YInN2 (space group R-3m, rhombohedral) / GGA-PBEsol / C33: 300.6 GPa / C44: 69.60 GPa / Voigt-Reuss-Hill Poisson ratio ν_VRH: 0.286 / longitudinal wave speed cL in a polycrystal: 6.317 km s⁻¹ / shear sound speed (polycrystalline): 3.460 km s⁻¹ / ΘD (elastic): 483.8 K
Si5O6 (space group P21/c, monoclinic) / rev-vdW-DF2 / average distance from the Si site to its first coordination shell: 1.804 Å
Zn2BiNbN4 (space group Pm, monoclinic), biaxially strained by -0.75% in the (010) plane / GGA-PBEsol / lattice parameter a: 5.290 Å / b: 3.196 Å / lattice parameter c: 6.142 Å / theoretical density: 7.816 g cm⁻³ / mean nearest-neighbour (NN) spacing: 1.997 Å / minimum distance from N to its nearest neighbors: 1.817 Å
Ga5AlN6 (space group P31m, trigonal) / HSE03 / computed lowest direct bandgap: 3.136 eV
1T-SnSe2 (space group P-3m1), at 4 GPa / PET-OMat-S+D3(BJ) (machine-learned potential) (remark: without LO-TO splitting) / highest phonon wavenumber at q = 0 (without LO–TO splitting): 240 1/cm
Fe5Co4Ni (space group Cmmm, orthorhombic), biaxially strained by +1.6% in the (001) plane / GGA-PBEsol / electronic density of states near the Fermi level (within about 0.2 eV): 0.995 states/eV per atom / near-EF spin polarization: -72.59 % / highest spin moment of any atom: 2.706 μ_B / elastic strain energy: 1.863 meV/atom / mean in-plane stress (negative in compression): 2.242 GPa
SnSi3CGe3 (space group Amm2, orthorhombic), under uniaxial strain of +2% in the [010] direction, other dimensions fixed / GGA-PBEsol / electronic density of states near the Fermi level (within about 0.2 eV): 0.253 states/eV per atom
TaNbWC3 (space group P3m1) / r²SCAN / electronic density of states near the Fermi level (within about 0.2 eV): 0.398 states/eV per atom
ordered Ge1.5Si1.5N4 (space group Cc, monoclinic), ε_biax = +2.4% in the (001) plane, all other strains zero / GGA-PBE / electron band mass: 0.34 m_0
Al2Ga6Te3Se3S2 (space group Pm, monoclinic) / GLLB-SC / electron band mass: 0.56 m_0
BaPt5 (space group P6/mmm, hexagonal), biaxially strained by -1.5% in the (0001) plane / SCAN / electronic density of states near the Fermi level (within about 0.2 eV): 0.519 states/eV per atom
rutile TiO2 (space group P42/mnm) / GW (G₀W₀@LDA) / computed lowest direct bandgap: 3.116 eV [expt.: smallest direct gap = 3.2 eV (rutile)]
MgHgIn4S8 (space group F-43m, cubic), biaxially strained by +4.5% in the (110) plane / r²SCAN / electron band mass: 0.10 m_0
PtAu (space group P-6m2, hexagonal), biaxially strained by +2.25% in the (0001) plane / GGA-PBEsol / ε⊥ (normal to the (0001) plane): -2.220 %
Sc2ZnSi (space group P4/mmm, tetragonal) / GGA-PBE / average volume per atom: 18.2 Å³/atom
Pb2SnTiO6 (space group R3m) / GGA-PBE / harmonic mean of the directional hole effective masses: 0.870 m_0 / ΔE relative to P4/mmm: -24.22 meV/atom